Simulation summary

OH-terminated m-HfO2(-111) (terminal OH: 2.3 nm⁻², bridging OH: 2.3 nm⁻²), surface Hf atom (bonded to 6 O, and to Cl of the adsorbate; 2.0 Å below the adsorbate-free surface's top heavy atom; one of 3 alike) beside the adsorbed product of the step O-H* + MoOCl4 → O-MoOCl3* + HCl, adsorbate coverage of 0.76 per nm² by r2SCAN ΔSCF on r2SCAN+rVV10 geometries (remark: its lab check passed, but had no case like this; its calibration, in a metal, may not carry over; the product may have lower forms; less sure for a transition metal in a compound) => core-level Hf 4f7/2 binding energy (from the vacuum level of the adsorbate-free surface, calibrated to one measured line) 21.56 eV